r2SCAN-D4//ωB97X-D3(BJ) run on dissociative ionization of gaseous ZrF4(CO) to ZrF4⁺ + CO + 2e⁻ by electron impact (remark: not checked against measurements) finished: thermochemical threshold energy at 0 K = 13.75 eV